Task: estimate the GGA-PBEsol result for Ca6LiNa2N3Se3 [#12] (remark: doubtful: it relaxed to a cell whose proportions differ from the given one's by over 8%).
Answer: hole effective mass (harmonic mean over directions) 0.395 m0 and mixing energy relative to LiCa2NSe and NaCa2NSe in the P4/mmm structure -1.144 meV/atom

Q: What does WC give for Ga3PAsSb [#36] (remark: doubtful: the gap is so narrow that the bands may be inverted)?
A: The hole effective mass (harmonic mean over directions) is 0.071 m0.

Q: What does r²SCAN give for K5H3F2 [#12] (remark: doubtful)?
A: The hole effective mass (harmonic mean over directions) is 1.966 m0.

Task: estimate the HSE06 result for VAuAg2Se4 [#111].
Answer: hole effective mass (harmonic mean over directions) 0.542 m0